Relaxed structures from a DFT study of these cases:
- bulk polar (Pca21) Hf0.5Zr0.5O2; ordered alloy, stress-free
- bulk rutile RuO2; stress-free
- a shorted capacitor of polar (Pca21) Hf0.5Zr0.5O2 (001) between O-ended RuO2(100) electrodes; 8 cation planes thick, ordered alloy, rutile RuO2 strained to fit the film, abrupt single-domain model

They can include metastable forms, forms that only their symmetry keeps from distorting, and reference structures, such as a clean host or a free molecule. Many lattices were held, and may come from another functional. Learned potentials proposed many of the starting structures, and made any amorphous part.

A periodic stack of film and electrode (24 Hf, 150 O, 30 Ru and 24 Zr atoms), relaxed in r2SCAN+rVV10 with its third lattice vector free:
228
Lattice="5.2453 0 0 0.0046 15.1053 0 -1.7638 -3.6393 31.7655" pbc="T T T"
O 0.702 1.446 0.737
O 3.62 10.994 0.72
O 3.376 0.948 0.769
O 0.698 6.455 0.809
O 3.342 5.958 1.017
O 4.017 8.536 1.019
O 1.067 11.338 0.997
O 1.324 13.92 1.039
O 3.917 3.53 1.077
O 1.264 3.911 1.201
O 4.006 13.572 1.195
O 1.372 8.772 1.274
Zr 2.672 10.016 2.35
Zr 2.664 -0.101 2.424
Hf -0.002 2.526 2.398
Zr 2.602 4.855 2.544
Hf -0.029 7.526 2.479
Hf 0.124 12.556 2.455
O 1.742 1.504 3.234
O 4.391 0.887 3.264
O 1.684 6.494 3.298
O 4.426 10.982 3.267
O 4.341 5.932 3.382
O 1.81 11.552 3.355
O 3.618 8.608 3.638
O 3.674 3.494 3.721
O 0.975 8.866 3.746
O 3.692 13.626 3.728
O 1.062 13.943 3.692
O 1 3.83 3.759
Hf 4.945 -0.167 4.981
Zr 2.303 2.499 5.012
Hf 4.931 4.866 5.034
Zr 2.314 7.555 4.966
Hf 4.953 9.916 4.987
Zr 2.365 12.61 5.03
O 3.208 0.829 5.764
O 0.579 1.472 5.816
O 3.183 5.856 5.78
O 0.576 6.512 5.806
O 3.228 10.93 5.778
O 0.596 11.562 5.812
O 3.918 8.542 6.23
O 3.9 3.487 6.294
O 1.263 3.855 6.306
O 1.276 8.908 6.259
O 3.934 13.597 6.293
O 1.281 13.955 6.282
Zr 2.646 -0.135 7.545
Zr 2.645 4.882 7.542
Hf 0.019 7.551 7.514
Zr 2.636 9.919 7.507
Hf 0.043 12.6 7.534
Hf 0.03 2.53 7.555
O 1.783 6.582 8.245
O 4.396 0.87 8.346
O 1.769 1.531 8.33
O 4.401 5.875 8.301
O 4.395 10.949 8.298
O 1.773 11.606 8.311
O 3.704 3.51 8.844
O 3.694 8.562 8.771
O 1.054 8.931 8.781
O 3.7 13.605 8.837
O 1.062 13.964 8.845
O 1.057 3.885 8.862
Zr 2.315 7.535 10.028
Hf -0.306 9.911 10.014
Hf -0.309 -0.167 10.085
Zr 2.316 2.554 10.11
Hf -0.338 4.857 10.094
Zr 2.32 12.605 10.08
O 0.5 6.603 10.673
O 3.145 5.829 10.783
O 3.192 10.909 10.788
O 3.204 0.841 10.87
O 0.583 1.486 10.896
O 0.552 11.577 10.852
O 3.877 8.564 11.283
O 1.231 8.935 11.301
O 1.259 -1.157 11.412
O 3.88 3.485 11.401
O 1.251 3.893 11.422
O 3.917 13.581 11.384
Hf -0.001 7.531 12.468
Zr 2.626 9.904 12.521
Zr 2.661 -0.138 12.617
Hf 0.042 2.523 12.623
Hf 0.044 12.564 12.612
Zr 2.678 4.918 12.687
O 1.808 6.71 13.043
O -0.682 5.744 13.125
O 1.832 11.632 13.293
O 4.388 10.877 13.359
O 4.427 0.82 13.451
O 1.786 1.523 13.452
O 3.685 8.482 13.803
O 3.753 -1.557 13.92
O 3.768 3.378 13.94
O 1.052 8.91 13.864
O 1.114 -1.141 13.999
O 1.066 3.884 13.964
Zr 2.207 7.476 15.014
Hf -0.398 9.722 15.047
Hf -0.431 4.848 15.111
O 2.942 5.663 15.059
Zr 2.29 12.604 15.136
Hf -0.341 -0.205 15.172
Zr 2.262 2.659 15.202
O 0.657 11.416 15.632
O 0.378 6.574 15.726
O 3.539 1.114 16.132
O 0.884 1.264 16.067
O 3.439 11.031 16.076
O 3.626 8.453 16.32
O 3.654 -1.383 16.42
O 3.644 3.747 16.544
O 0.972 3.772 16.546
O 1.058 8.862 16.509
O 1.044 -1.369 16.639
Hf -0.316 12.202 17.222
Hf -0.372 2.351 17.513
Hf -0.143 7.489 17.549
Zr 2.305 0.133 17.614
Zr 2.554 9.822 17.774
O 3.508 6.094 17.961
Zr 2.243 4.249 18.245
O 0.825 10.972 18.333
O 2.926 2.17 18.384
O 0.469 0.676 18.5
O 1.014 6.059 18.486
O 3.409 11.57 18.475
O 4.149 8.816 18.779
O 3.204 -0.979 19.014
O 0.442 3.381 19.087
Ru -0.68 5.279 19.525
Ru 2.607 7.099 19.605
Ru 0.71 9.445 19.792
Ru 4.003 12.43 20.09
O 2.677 5.043 20.242
Ru 1.086 1.294 20.273
O 1.043 7.765 20.664
O -0.648 10.627 20.711
O 0.472 -2.061 20.815
Ru 2.35 -0.871 20.787
O 2.009 10.28 21.008
O 3.664 7.743 21.145
O 3.775 0.309 21.197
O 0.17 5.159 21.247
O 1.97 2.606 21.297
Ru 0.226 -0.317 21.929
Ru 1.93 12.03 21.899
Ru 1.809 4.459 22.045
Ru 3.57 9.539 21.971
Ru 0.002 6.943 22.063
Ru 3.623 1.995 22.181
O 1.866 -1.161 22.758
O 3.475 3.819 22.885
O 1.659 6.236 22.871
O -0.101 8.763 22.857
O 3.44 11.304 22.899
O 0.02 1.334 23.019
O 0.82 11.338 23.347
O -0.832 -1.21 23.425
O 2.528 8.772 23.406
O -0.98 6.268 23.546
O 2.648 1.337 23.634
O 0.855 3.806 23.593
Ru 2.644 7.015 24.344
Ru 0.946 9.556 24.265
Ru -0.708 12.11 24.271
Ru 2.85 -0.45 24.382
Ru -0.788 4.519 24.418
Ru 1.032 2.051 24.471
O 2.962 -2.231 25.147
O -0.637 10.314 25.137
O 1.039 7.803 25.192
O 1.227 0.257 25.278
O -0.609 2.758 25.308
O 2.815 5.249 25.255
O 0.34 -2.241 25.71
O 1.994 10.364 25.654
O 3.649 7.78 25.789
O -1.407 0.231 25.888
O 0.195 5.271 25.889
O 2.022 2.746 25.954
Ru 1.959 -2.973 26.558
Ru 3.531 9.589 26.581
Ru 0.201 -0.526 26.717
Ru 0.016 7.064 26.68
Ru 3.651 1.985 26.795
Ru 1.811 4.529 26.776
O -0.172 8.85 27.467
O 3.525 11.335 27.459
O 1.814 -1.255 27.583
O 3.433 3.771 27.637
O 1.641 6.333 27.571
O 0.036 1.217 27.671
O 0.948 11.367 27.92
O -0.847 -1.379 28.103
O -1.034 6.339 28.143
O 2.419 8.926 28.066
O 0.783 3.785 28.236
O 2.673 1.187 28.259
Ru 0.784 9.731 28.912
Ru -0.623 -3.198 28.952
Ru -0.839 4.588 29.044
Ru 2.623 7.204 28.984
Ru 2.897 -0.619 29.066
Ru 1.069 2.007 29.082
O 0.945 7.996 29.792
O 3.101 -2.464 29.885
O 2.743 5.425 29.928
O -0.827 10.29 30.028
O -0.481 2.815 30.055
O 0.513 -2.397 30.163
O 1.47 0.304 30.221
O -1.664 7.839 30.389
O -1.17 -0.014 30.49
O 2.134 2.823 30.456
O 1.748 10.32 30.535
O -0.04 5.423 30.603
Zr 0.518 -1.045 31.652
Hf 3.117 1.376 31.655
Zr 0.614 3.747 31.715
Hf -1.723 6.196 31.738
Zr 0.794 8.899 31.736
Hf 3.17 11.338 31.654

A periodic stack of film and electrode (24 Hf, 150 O, 30 Ru and 24 Zr atoms), relaxed in r2SCAN+rVV10 with its third lattice vector free:
228
Lattice="5.2453 0 0 0.0046 15.1053 0 -1.2778 3.9087 31.9526" pbc="T T T"
Hf 5.14 14.818 0.044
O 1.096 6.482 0.56
O 3.352 0.766 0.672
O 0.689 1.507 0.652
O 4.153 8.817 0.897
O 3.941 3.583 0.981
O 3.733 6.273 1.119
O 1.544 8.81 1.147
O 1.272 11.362 1.084
O 4.057 13.358 1.142
O 1.349 3.932 1.311
O 1.375 13.903 1.261
Hf 0.071 7.491 2.261
Hf 0.112 2.574 2.445
Zr 2.784 4.971 2.476
Zr 2.585 9.964 2.482
Hf 0.244 12.6 2.545
Zr 2.778 14.977 2.473
O 4.401 10.951 3.041
O 1.858 1.549 3.148
O 4.527 0.857 3.195
O 1.781 6.544 3.197
O 4.519 5.959 3.375
O 1.756 11.502 3.506
O 3.796 3.53 3.649
O 3.713 8.565 3.564
O 1.058 8.9 3.619
O 3.834 13.584 3.74
O 1.132 3.864 3.783
O 1.209 13.984 3.791
Zr 2.421 7.562 4.933
Hf -0.19 9.973 4.908
Zr 2.405 2.552 4.994
Hf -0.187 4.898 5.037
Hf 5.038 14.969 5.021
Zr 2.425 12.659 5.103
O 3.276 0.834 5.697
O 0.659 1.542 5.738
O 3.285 5.891 5.736
O 3.33 10.94 5.689
O 0.699 6.549 5.776
O 0.645 11.614 5.813
O 3.99 3.512 6.249
O 4.043 8.589 6.155
O 1.387 8.96 6.172
O 1.367 3.898 6.287
O 4.003 13.62 6.311
O 1.34 14.015 6.324
Hf 0.127 2.57 7.539
Zr 2.74 4.923 7.537
Hf 0.127 7.615 7.481
Zr 2.749 9.969 7.479
Hf 0.138 12.651 7.58
Zr 2.76 15 7.572
O 1.884 1.594 8.246
O 1.868 6.617 8.243
O 4.505 10.966 8.25
O 4.502 5.934 8.26
O 1.9 11.675 8.25
O 4.515 15.995 8.287
O 3.802 8.593 8.714
O 1.167 8.985 8.735
O 3.811 3.553 8.8
O 1.165 3.936 8.801
O 3.828 13.634 8.845
O 1.187 14.027 8.855
Hf -0.212 4.905 10.046
Zr 2.429 7.6 10.021
Hf -0.192 9.967 10.011
Zr 2.421 2.555 10.081
Zr 2.417 12.675 10.105
Hf -0.207 14.986 10.114
O 3.296 10.945 10.712
O 0.649 1.584 10.786
O 3.3 5.914 10.793
O 0.655 6.584 10.771
O 0.675 11.636 10.825
O 3.291 15.969 10.815
O 4.008 8.595 11.23
O 1.352 3.936 11.319
O 1.351 8.961 11.269
O 3.996 3.559 11.351
O 4 13.62 11.393
O 1.358 14.038 11.395
Hf 0.092 7.599 12.523
Zr 2.713 10.015 12.494
Hf 0.134 2.566 12.606
Zr 2.727 4.896 12.589
Hf 0.18 12.704 12.654
Zr 2.799 15 12.702
O 1.839 6.615 13.23
O 1.902 1.63 13.292
O 4.484 11.005 13.294
O 1.908 11.677 13.319
O 4.567 15.986 13.365
O 4.405 6.021 13.478
O 3.782 8.64 13.697
O 1.155 8.954 13.801
O 3.811 3.56 13.899
O 1.151 3.969 13.853
O 3.892 13.594 13.949
O 1.238 14.051 13.953
Zr 2.445 7.612 14.993
Hf -0.242 9.969 14.993
Zr 2.394 2.538 15.179
Hf -0.303 4.848 15.182
Zr 2.449 12.678 15.249
Hf -0.212 14.926 15.281
O 3.283 15.942 15.74
O 0.838 11.459 15.785
O 1.033 6.35 15.874
O 3.866 8.706 16.149
O 3.539 11.131 16.149
O 0.791 16.496 16.105
O 3.65 6.225 16.206
O 1.1 3.833 16.315
O 1.234 8.846 16.32
O 3.775 3.636 16.473
O 3.885 13.66 16.534
O 1.246 13.844 16.492
Hf -0.101 7.581 17.411
Zr 2.29 5.144 17.478
Hf -0.095 12.253 17.535
Zr 2.571 9.784 17.706
Hf 0.194 2.591 17.812
Zr 2.535 15.073 17.754
O 0.493 5.932 18.34
O 3.93 16.34 18.319
O 1.606 11.362 18.418
O 1.893 3.508 18.623
O 3.686 8.368 18.602
O 4.192 10.915 18.786
O -0.014 13.65 18.841
O 1.033 8.558 18.891
O 1.135 16.122 18.913
O 2.886 5.975 19.214
O 2.686 13.678 19.189
O -0.734 3.535 19.33
Ru 1.222 6.775 20.102
Ru -0.584 9.302 20.099
Ru 2.812 11.863 20.081
Ru 2.912 4.221 20.213
Ru 1.084 14.362 20.178
Ru -0.594 16.824 20.218
O -0.372 7.553 20.933
O 3.029 10.057 20.892
O 1.312 5.03 20.976
O 1.29 12.622 21.016
O -0.493 15.082 21.035
O 3.063 17.56 21.022
O 2.197 7.555 21.531
O 0.429 10.084 21.505
O 3.894 12.534 21.523
O 3.923 5.024 21.596
O 2.147 15.075 21.59
O 0.427 17.591 21.622
Ru 0.286 4.277 22.438
Ru 3.804 6.824 22.397
Ru 2.035 9.327 22.398
Ru 0.248 11.81 22.433
Ru 3.735 14.294 22.462
Ru 2.023 16.828 22.464
O 1.896 3.523 23.284
O 0.152 6.062 23.27
O 3.655 8.596 23.272
O 1.88 11.083 23.288
O 0.108 13.572 23.321
O 3.623 16.067 23.326
O -0.723 3.505 23.89
O 2.775 6.077 23.875
O 1.036 8.583 23.907
O -0.748 11.073 23.913
O 2.727 13.566 23.927
O 1.002 16.097 23.92
Ru 2.913 4.27 24.714
Ru 1.146 6.793 24.729
Ru -0.584 9.303 24.771
Ru 2.884 11.801 24.785
Ru 1.133 14.319 24.778
Ru -0.608 16.847 24.76
O 1.323 5.021 25.563
O -0.464 15.079 25.62
O 3.028 17.605 25.62
O -0.444 7.555 25.665
O 3.072 10.04 25.676
O 1.276 12.558 25.663
O 3.986 5.003 26.123
O 0.441 10.102 26.234
O 2.151 15.087 26.239
O 0.427 17.578 26.218
O 3.896 12.575 26.251
O 2.095 7.485 26.356
Ru 0.324 4.264 27.009
Ru 3.819 6.659 27.135
Ru 2.027 9.394 27.132
Ru 0.249 11.853 27.142
Ru 3.787 14.38 27.081
Ru 2.024 16.847 27.122
O 1.863 3.551 27.93
O 0.203 5.984 28.006
O 1.83 11.149 28.041
O 0.105 13.62 28
O 3.638 16.124 27.955
O 3.433 8.315 28.286
O -0.865 3.606 28.385
Ru 1.855 6.905 28.364
O 0.926 8.662 28.543
O -0.794 10.988 28.535
O 2.76 13.667 28.559
O 1.057 16.156 28.639
Ru 2.921 4.694 29.032
Ru -0.672 17.017 29.318
Ru -0.62 9.293 29.421
Ru 2.94 11.984 29.37
Ru 1.136 14.236 29.534
O 1.995 6.073 30.173
O -0.265 15.393 30.505
O 2.853 17.77 30.484
O 2.9 10.162 30.561
O -0.03 12.723 30.585
O -0.233 7.673 30.736
O 0.169 18.136 30.763
O 2.368 14.905 31.292
Zr 1.351 16.677 31.573
Zr 1.482 11.535 31.747
Hf -1.035 14.001 31.817
Zr 1.044 6.435 31.911
Hf 3.881 8.909 31.907
